Simulation summary

At the ωB97X-D3(BJ) level, the transition structure for formation of MoO₂BrCl and TiBrCl₃ via gas-phase ligand exchange of MoO₂Br₂ with TiCl₄ (singlet path, step 1 of 2) shows a r_Mo–Br (bond cleaved in the reaction) of 2.47 Å, a Mayer bond order of the Mo–Br bond broken in the reaction of 0.83, a r_Ti–Cl (bond cleaved in the reaction) of 2.24 Å, a Mayer bond order of the Ti–Cl bond broken in the reaction of 0.92, a molybdenum–chlorine distance for the bond that the reaction forms of 2.88 Å and a Mayer bond order of the new Mo–Cl bond made by the reaction of 0.30.